1. monoclinic MgCd2STe2(010) surface (space group Cm, #8), thickness t = 4.4 Å: HSE06 hybrid DFT valence band maximum below the vacuum level 6.4 eV
2. CdZn4Te5 (space group Cm), (010) surface, 6.5 Å film: HSE06 hybrid DFT valence band maximum below the vacuum level 5.7 eV